With MACE-MPA-0 (machine-learned potential), we obtain for Ti7Bi [I4/mmm] (-3% biaxial strain in the (110) plane) an energy difference ΔE with respect to the unstrained lattice of 23.99 meV/atom and an avg. in-plane stress (+ = tension) of -7.288 GPa.
Calculations on Ca₂ScAgS₄ [P2/m, monoclinic] (+2.4% uniaxial deformation along [100]) with MACE-MPA-0 (machine-learned potential) yield an energy difference ΔE with respect to the unstrained lattice of 2.928 meV/atom and a uniaxial stress (tension positive) of 1.836 GPa.